When InGaZnO4 (R3m) with Ti on 25% of the Zn sites (3.1×10²¹ cm⁻³) (crystal with Ga and Zn in separate layers, periodic array of neutral dopants, at the undoped r2SCAN lattice, site symmetry m, no spin-orbit coupling) is calculated with DFT (r2SCAN) (remark: not checked against measurements; another form is close in energy, and other methods may prefer it), the doped-to-undoped band velocity ratio at the Fermi surface, corrected for supercell band folding is 0.99, the unfolded spectral weight at the Fermi level is 93 %, the Ti character of the band at the Fermi surface is 3.4 % and the band weight on replaced host atom (undoped, at FS) is 1.9 %.